DFT results

| Formula | Space group | Case | Functional | Remark | Result |
|---|---|---|---|---|---|
| Zr2Co2In | P4/mbm | - | r2SCAN | - | zero point swelling 0.33 % of volume; volume at 300 K 17.60 Å³/atom; density at 300 K 7.83 g/cm³; static bulk modulus 123 GPa; bulk modulus at 0 K 121 GPa; bulk modulus at 300 K 119 GPa |
| Ac2BiIrO8 | P-1 | at 600 K | r2SCAN | - | lattice thermal conductivity within one 100 nm grain (a) 1.4 W/(m K); lattice thermal conductivity within one 100 nm grain (b) 2.3 W/(m K); lattice thermal conductivity within one 100 nm grain (c) 3.2 W/(m K) |
| MgTa2O6 | Pbcn | hole carriers | HSE06 + SOC | The holes are so heavy that they may hop rather than move in bands, which the calculation assumes | Seebeck coefficient at 600 K (doping 1e+18 per cm³) 837 μV/K; Seebeck coefficient at 600 K (doping 1e+19 per cm³) 638 μV/K; Seebeck coefficient at 600 K (doping 1e+20 per cm³) 440 μV/K; Seebeck coefficient at 600 K (doping 1e+21 per cm³) 245 μV/K |
| MgCuAs | P4/nmm | - | HSE06 + SOC | - | undoped conductivity over relaxation time (300 K) 0.069 ×10¹⁸ per Ω m s; undoped conductivity over relaxation time (600 K) 1.1 ×10¹⁸ per Ω m s; undoped conductivity over relaxation time (900 K) 3.7 ×10¹⁸ per Ω m s |